First-principles data

When orthorhombic Ta₂WMoC₄ (Amm2, #38) is calculated with PET-OMat-S (machine-learned potential), the mean atomic volume is 11 Å3/atom.
When tetragonal MgLa₂SiO₆ (I4/m, #87) ((001) biaxial strain, ε = -1.2%) is calculated with r²SCAN, the mean atomic volume is 11 Å3/atom.